DFT results

HSE06-D3(BJ)//r2SCAN+rVV10 predicts that the etch step (*Ge)2GeBr2 + HBr(g) → (*Ge)GeBr3 + *GeH (HBr breaking the Ge-Ge back bond; once the site has reacted with 1 Br2) on Ge(111) capped by a monolayer of Br, one on each topmost Ge (1.25 nm² slab cell) (remark: r2SCAN+rVV10 missed its lab check on barriers; a barrierless path may exist; a higher saddle may lie on the way; an adsorbed atom starts beneath the surface; includes the strain of a crowded layer; other bonds change too; the saddle covers only a later part of the step) has a reaction barrier with respect to the path's starting point of 0.89 eV and a transition-state energy relative to the separated reactants of -0.82 eV.

rev-vdW-DF2 gives dissociation of adsorbed cyclo[CH2CH2CH2CH2CH] into cyclo[CH2CH2CH2CHCH]* and H* on Al/Ni-terminated NiAl(110) (remark: this method missed its lab check) a transition-state energy relative to the adsorbed reactant of 0.59 eV.

transition-state theory on ωB97M(2)//PBE0-D3(BJ) gives the gas-phase reaction ZnH(SMe) → Zn + MeSH (remark: not checked against measurements) a log10 of the first-order rate coefficient at the high-pressure limit, in s⁻¹, at 200 °C of -16.6, a log10 of the first-order rate coefficient at the high-pressure limit, in s⁻¹, at 300 °C of -11.3 and a log10 of the first-order rate coefficient at the high-pressure limit, in s⁻¹, at 400 °C of -7.6.

r2SCAN+rVV10 predicts that dicobalt hexacarbonyl tert-butylacetylene adsorbed on hydroxylated anatase TiO2(001), with 4.7 terminal OH per nm² (coverage 0.78 per nm², intact) (remark: the real surface's reconstruction is left out) has an adsorbate net charge from Bader analysis of -0.01 e and an adsorption-induced vacuum level shift of 0.00 eV.